At the r²SCAN + T-matrix and Boltzmann transport level, interstitial N in wurtzite ZnO [P63mc] (charge +1, 2 unpaired electrons, no free-carrier scattering, averaged over directions) (remark: this method missed its lab check on dopants that give free carriers; the defect's scattering is probably a little low; leaves out scattering by the defect's spin or reorientation; rough, as an atom is too loosely held to be harmonic) shows a lattice thermal conductivity at 300 K for a defect concentration of 1 × 10¹⁷ cm⁻³ of 48.1 W/m-K, a phonon thermal conductivity at 300 K and a defect density of 1 × 10¹⁸ cm⁻³ of 47.9 W/m-K, a phonon contribution to the thermal conductivity at 300 K with 1 × 10¹⁹ defects per cm³ of 46.0 W/m-K, a lattice thermal conductivity (LTC) with 1 × 10^20 defects/cm^3 at T = 300 K of 35.7 W/m-K and a κL at 300 K with 1 × 10²¹ defects/cm³ of 17.7 W/m-K.

At the r²SCAN + T-matrix and Boltzmann transport level, Na_{C} in 4H-SiC [P6₃mc, hexagonal] (4H, Na_C(h), off-center and interstitial-plus-vacancy-like, charge +2, 1 unpaired electron, [Na_C] = 1e20 cm⁻³, free-carrier scattering not included, direction-averaged value) (remark: this method missed its lab check on dopants that give free carriers; the defect's scattering is probably a little low; leaves out scattering by the defect's spin or reorientation; may not be converged in the phonon mesh) shows a lattice thermal conductivity κL at 300 K including only the force-constant perturbation of the defect of 149 W/m-K.

According to PBEsol (partly with r²SCAN force constants) + T-matrix and Boltzmann transport, Pb_{Ga} in β-Ga₂O₃ (octahedrally coordinated Ga site, q = +1, defect density 1e20 cm⁻³, without phonon-carrier scattering, orientation-averaged) (remark: the same calculation in r2SCAN missed its lab check on dopants that give free carriers) has a κ_lat at 300 K with the defects modeled as pure mass disorder of 13.8 W/m-K.

At the PBEsol (partly with r²SCAN force constants) + T-matrix and Boltzmann transport level, Cr on Al's site in wurtzite AlN [P63mc] (neutral, 3 unpaired electrons, 1e20 defects/cm³) (remark: the same calculation in r2SCAN missed its lab check; leaves out scattering by the defect's spin or reorientation; from a small supercell, whose images affect the defect strongly; the force constants are rough; sensitive to a small gap between the defect's levels) shows a lattice thermal conductivity perpendicular to the c axis at 300 K of 115 W/m-K and a κL ∥ c at 300 K of 126 W/m-K.

At the r²SCAN + T-matrix and Boltzmann transport level, Hf_{Al} in alpha-Al₂O₃ [R3̄c, rhombohedral] (defect charge -1, conc. 1E20 cm-3, w/o free-carrier scattering, directional avg.) (remark: this method missed its lab check on dopants that give free carriers; the defect's scattering is probably a little low; may not be converged in the phonon mesh) shows a phonon thermal conductivity at 300 K with mean free paths limited to 20 nm by boundary scattering of 9.92 W/m-K, a phonon thermal conductivity at 300 K with mean free paths limited to 100 nm by boundary scattering of 14.3 W/m-K and a phonon thermal conductivity at 300 K with mean free paths limited to 1000 nm by boundary scattering of 19.4 W/m-K.

According to PBEsol (partly with r²SCAN force constants) + T-matrix and Boltzmann transport, Asᵢ in Ga1 In1 O4 Zn1 [R3m, rhombohedral] (ordered host, 1×10²⁰ defects per cm³ in charge state +3, excluding free-carrier scattering) (remark: the same calculation in r2SCAN missed its lab check on dopants that give free carriers; the defect's scattering is probably a little low; the real, disordered material conducts heat much less well; rough, as an atom is too loosely held to be harmonic) has a lattice thermal conductivity perpendicular to the c axis at 300 K of 13.5 W/m-K and a κL ∥ c at 300 K of 8.89 W/m-K.